First-principles data

- beta-trisilicon tetranitride(0001) slab [P6<sub>3</sub>/m, No. 176], 5.8 Å film: rVV10 (remark: doubtful: it includes the strain energy of another functional's geometry) surface energy per unit area 2.8 J/m^2 [lab value: Si3N4 (phase not stated): mean surface energy = 1.8 J/m² (clean powder surface)]
- orthorhombic intermetallic MnFe<sub>2</sub>Co<sub>2</sub>(001) slab [Immm, No. 71], 12.3 Å film: r2SCAN+rVV10 (remark: doubtful: it includes the strain energy of another functional's geometry) surface energy per unit area 3.0 J/m^2
- orthorhombic ordered Ta<sub>0.5</sub>Nb<sub>0.5</sub>(010) slab [Cmmm, No. 65], 11.6 Å film: DFT-PBE (remark: doubtful: it includes the strain energy of another functional's geometry) surface energy per unit area 2.2 J/m^2
- tetragonal intermetallic AgCuAl<sub>2</sub>(110) slab [P4mm, No. 99], 6.0 Å film: DFT-PBEsol surface energy per unit area 1.2 J/m^2
- rock-salt lead(II) selenide(001) slab, 15.4 Å film: DFT-PBE (remark: doubtful: it includes the strain energy of another functional's geometry) surface energy per unit area 0.2 J/m^2
- orthorhombic CdHgZnTe<sub>3</sub> (cadmium mercury zinc telluride) [Imm2, No. 44], (100) face, 9.0 Å film: DFT-PBEsol surface energy per unit area 0.3 J/m^2
- orthorhombic TiVO<sub>4</sub> (titanium vanadium oxide) [Cmmm, No. 65], (100) face, 13.0 Å film: PET-OMat-S (machine-learned potential) surface energy per unit area 0.3 J/m^2
- orthorhombic calcium dichloride(001) slab [Pnnm, No. 58], 8.2 Å film: DFT-PBEsol surface energy per unit area 0.4 J/m^2
- orthorhombic AsCs<sub>2</sub>PZr(100) slab [Immm, No. 71], 10.3 Å film: DFT-PBE surface energy per unit area 0.2 J/m^2
- Na2CoGaO4 [C2/m], (010) surface, 7.3 Å film: SevenNet-l3i5 (machine-learned potential) surface energy per unit area 0.8 J/m^2
- rhombohedral intermetallic CoAg(10-10) slab [R-3m, No. 166], 5.5 Å film: EAM (force field) surface energy per unit area 1.3 J/m^2
- orthorhombic Ge<sub>2</sub>Si<sub>4</sub>W<sub>3</sub>(100) slab [Fmm2, No. 42], 9.2 Å film: PET-OMat-S (machine-learned potential) surface energy per unit area 1.8 J/m^2